crystal & case & theory & remark & result \\
\hline
adlayer of NbCp on Si-terminated NbSi2(10-12) & in-plane cell area 2.05 nm² & r2SCAN+rVV10//rev-vdW-DF2 & not checked against measurements; the surface itself rearranges; lies above a mixture of thinner and denser layers in rev-vdW-DF2 & mean reaction energy per adsorbate for forming the adlayer from Nb(s), CH$_4$(g) and H$_2$(g), at 4.4 nm⁻² 5.18 eV \\
SiH(ads) on Ru(10$\bar{1}$5) & in-plane cell area 1.35 nm² & RPBE//rev-vdW-DF2 & a forced packing, past saturation & E$_f$ per adsorbate at 17.7 nm⁻² (average, referenced to SiH$_4$(g) and H$_2$(g)) -0.57 eV \\
N adlayer on the mixed Co/Si-terminated CoSi(100) surface & in-plane cell area 1.17 nm² & rev-vdW-DF2 & not checked against measurements; the surface itself rearranges; at best metastable in rev-vdW-DF2; lies above a mixture of thinner and denser layers in rev-vdW-DF2; may be far too high, as forms that rebuild the surface were set aside & E$_{form}$ per adsorbate (mean, 10.2 nm⁻², N$_2$(g) reference) 0.11 eV; E$_{form}$ per adsorbate (mean, 11.9 nm⁻², N$_2$(g) reference) 0.11 eV \\
an adlayer of atomic Al on Mo(111) & 1.2 nm² cell & r2SCAN+rVV10//rev-vdW-DF2 & not checked against measurements; at best metastable in rev-vdW-DF2 & E$_f$ per adsorbate at 17.5 nm⁻² (average, referenced to bulk Al) -0.80 eV \\
layer of surface-bound CH on a (110) slab of tetragonal MoSi$_2$ terminated by both Mo and Si atoms & in-plane cell area 1.25 nm² & rev-vdW-DF2 & not checked against measurements & E$_f$ per adsorbate at 0.8 nm⁻² (average, referenced to CH$_4$(g) and H$_2$(g)) 0.30 eV; E$_f$ per adsorbate at 2.4 nm⁻² (average, referenced to CH$_4$(g) and H$_2$(g)) 0.44 eV; E$_f$ per adsorbate at 5.6 nm⁻² (average, referenced to CH$_4$(g) and H$_2$(g)) 0.85 eV; E$_f$ per adsorbate at 6.4 nm⁻² (average, referenced to CH$_4$(g) and H$_2$(g)) 1.03 eV; E$_f$ per adsorbate at 8.0 nm⁻² (average, referenced to CH$_4$(g) and H$_2$(g)) 1.37 eV \\
layer of adsorbed NH on silicon-terminated NiSi$_2$ (111) & in-plane cell area 1.15 nm² & RPBE//rev-vdW-DF2 & not checked against measurements; lies above a mixture of thinner and denser layers in rev-vdW-DF2 & E$_f$ per adsorbate at 3.5 nm⁻² (average, referenced to NH$_3$(g) and H$_2$(g)) 0.69 eV \\
O adlayer on the mixed Co/Si-terminated CoSi$_2$(110) surface & in-plane cell area 1.21 nm² & optB88-vdW//rev-vdW-DF2 & not checked against measurements; the surface itself rearranges; at best metastable in rev-vdW-DF2; may be far too high, as forms that rebuild the surface were set aside & E$_{form}$ per adsorbate (mean, 17.3 nm⁻², O$_2$(g) reference) -3.51 eV \\
CN adlayer on the Si/Ti-terminated Ti$_5$Si$_3$(0001) surface & in-plane cell area 1.44 nm² & RPBE//rev-vdW-DF2 & not checked against measurements; the surface itself rearranges; its magnetic state may differ from rev-vdW-DF2's; the program warned about an electronic state & average formation energy per adsorbate at a coverage of 5.6 nm⁻², relative to gas-phase CH$_4$, NH$_3$ and H$_2$ 2.30 eV; average formation energy per adsorbate at a coverage of 11.1 nm⁻², relative to gas-phase CH$_4$, NH$_3$ and H$_2$ 2.90 eV \\
C adlayer on the mixed Al/Ir-terminated IrAl(110) surface & in-plane cell area 1.02 nm² & r2SCAN+rVV10//rev-vdW-DF2 & not checked against measurements; the surface itself rearranges; at best metastable in rev-vdW-DF2; may be far too high, as forms that rebuild the surface were set aside & E$_f$ per adsorbate at 9.8 nm⁻² (average, referenced to CH$_4$(g) and H$_2$(g)) 3.34 eV \\
O adlayer on the Si-terminated Mo$_3$Si(110) surface & in-plane cell area 1.35 nm² & r2SCAN+rVV10//rev-vdW-DF2 & not checked against measurements & E$_{form}$ per adsorbate (mean, 0.7 nm⁻², O$_2$(g) reference) -3.09 eV \\
an adlayer of atomic H on Al-terminated Al3Ti(110) & 1.4 nm² cell & RPBE//rev-vdW-DF2 & not checked against measurements & E$_{form}$ per adsorbate (mean, 0.7 nm⁻², H$_2$(g) reference) 0.01 eV; E$_{form}$ per adsorbate (mean, 4.3 nm⁻², H$_2$(g) reference) 0.02 eV; E$_{form}$ per adsorbate (mean, 6.4 nm⁻², H$_2$(g) reference) 0.02 eV; E$_{form}$ per adsorbate (mean, 8.6 nm⁻², H$_2$(g) reference) 0.01 eV; E$_{form}$ per adsorbate (mean, 10.7 nm⁻², H$_2$(g) reference) 0.02 eV; E$_{form}$ per adsorbate (mean, 12.9 nm⁻², H$_2$(g) reference) 0.02 eV \\
an adlayer of OH on Ni/Si-terminated NiSi(111) & 1.16 nm² cell & r2SCAN+rVV10//rev-vdW-DF2 & not checked against measurements; the surface itself rearranges; may be far too high, as forms that rebuild the surface were set aside & E$_f$ per adsorbate at 13.8 nm⁻² (average, referenced to H$_2$O(g) and H$_2$(g)) -1.03 eV; E$_f$ per adsorbate at 14.7 nm⁻² (average, referenced to H$_2$O(g) and H$_2$(g)) -1.00 eV \\